Q: What does DFT (r2SCAN) give for a (101)-oriented Cs₄TeO₅ surface [I4, tetragonal]?
A: The surface energy γ is 0.24 J/m2.

Task: estimate the r²SCAN+U result for VMg₅O₆ [C2/m, monoclinic].
Answer: modulus of elasticity in shear 129 GPa and elastic modulus 309 GPa

Task: estimate the DFT (r2SCAN) result for Sn₃Fe₂Mn [Cmmm, orthorhombic].
Answer: magnetic moment 1.26 μB/atom

Q: What does r²SCAN+rVV10 give for ScTe [P-3m1]?
A: The compression modulus is 70 GPa.

Q: What does DFT (r2SCAN) give for the (110) surface of SrCaAlTaO6 [F-43m]?
A: The surface energy γ is 1.64 J/m2.

Task: estimate the r²SCAN+rVV10 result for Ti20S21 [Pmm2].
Answer: magnetic moment 0.00 μB/atom

Task: estimate the hybrid DFT (HSE06) result for LaSe2 [P21/c].
Answer: magnetic moment 0.00 μB/atom

Task: estimate the r²SCAN+D4 result for Hf₃Lu₈Se₁₈ [C2/m, monoclinic].
Answer: modulus of elasticity in shear 29 GPa and elastic modulus 70 GPa

Task: estimate the DFT (r2SCAN) result for the (001) facet of ScGe (scandium monogermanide) [Cmcm, orthorhombic].
Answer: workfunction 3.70 eV

Q: What does learned potential, on a structure that it relaxed and DFT didn't give for the (013) facet of Nd₂Se₃ (neodymium(III) selenide) [Pnma, orthorhombic]?
A: The MLIP adsorption energy of O (MLIP-relaxed structure, no DFT relaxation) is 0.30 eV, the MLIP adsorption energy of S (MLIP-relaxed structure, no DFT relaxation) is -0.45 eV and the ΔΔE_ads(O − S) with both relaxation and energies from a machine-learning interatomic potential and no DFT relaxation is 0.75 eV.

Q: What does DFT-PBEsol give for Bi₂Ru₈Hf₃Sc₃ [Pm3̄m, cubic]?
A: The calculated density is 11.96 g/cm3, the energy above the lowest-energy combination of other phases is 58 meV/atom and the DOS at the Fermi level is 0.24 per eV per atom.

Task: estimate the DFT (r2SCAN) result for Pd₂Co [P3̄m1, trigonal].
Answer: V/N 13.9 Å3/atom